## Ga7P3Sb4 (R3m), -1% strain applied along the [0001] axis
PET-OMat-S (machine-learned potential) results
average volume per atom: 25.8 A^3/atom